Simulation summary

r2SCAN+U gives Na2CaUF8 (I-4m2) an energy of formation of -3.8 eV/atom.